PBEsol predicts that BiSr2H2 [I4/mmm] (lattice parameters set to Sr2BiF2 values) has a lowest zone-centre optic mode frequency (negative when imaginary) of 74.06 cm-1.
LDA predicts that BiGaK2O4 [P2/m] has a ΔHf of -1.75 eV per atom.
vdW-DF2 predicts that Ba3GeN [Pm-3m] has a Poisson's ratio (Hill) of 0.308, a vL (polycrystal) of 3.274 km/s, a polycrystalline transverse sound velocity of 1.725 km/s and a Debye temperature from elastic wave velocities of 175.4 K.
HSE06 gives GaScZnS3Te [P1] a theoretical E_gap of 2.84 eV.